DFT results

Within DFT (PBE), Mg2TeS (space group P-4m2) is found to have a D_calc of 3.061 g cm⁻³, an average nearest-neighbor distance of 2.582 Å, a unit-cell edge length a of 4.323 Å, a lattice constant c of 6.047 Å and a mean distance between the magnesium site and the 4 closest atoms of 2.643 Å.

cubic indium phosphide (space group F-43m) was studied in DFT (PBEsol), where its D_calc equals 4.778 g cm⁻³, its average nearest-neighbor distance equals 2.543 Å, its unit-cell edge length a equals 5.874 Å and its mean distance between the indium site and the 4 closest atoms equals 2.543 Å. In experiments on InP (F-43m), the density is 4.79 g/cm³ (cubic) and a = 5.869 Å (cubic).

SnSi2O6 (space group C222) was studied in DFT-LDA, where its D_calc equals 3.138 g cm⁻³, its average nearest-neighbor distance equals 1.648 Å, its unit-cell edge length a equals 5.195 Å, its lattice parameter b equals 9.446 Å, its lattice constant c equals 5.843 Å and its mean distance between the tin site and the 4 closest atoms equals 1.903 Å.

Zr3HfO8 (space group I-42m) was studied in DFT (PBEsol), where its D_calc equals 7.284 g cm⁻³, its average nearest-neighbor distance equals 2.067 Å, its unit-cell edge length a equals 5.060 Å and its lattice constant c equals 20.66 Å.